DFT results

PBEsol ΔSCF on r2SCAN+rVV10 geometries gives a Hf atom (in Cl2Hf; bonded to 2 Cl, and to 2 O of the surface) of the adsorbed product of the step O-H* + O-HfCl3* → (O)2HfCl2* + HCl (earlier: HfCl4 binds at O-H and loses Cl as HCl) on OH-terminated m-HfO2(-111) (terminal OH: 2.3 nm⁻², bridging OH: 2.3 nm⁻²) (coverage 0.76 per nm²) (remark: not checked against measurements; the product may have lower forms; less sure for a transition metal in a compound) a ΔEB(Hf 4f7/2) relative to Hf bound to 4 Cl in HfCl4(g) of -2.51 eV.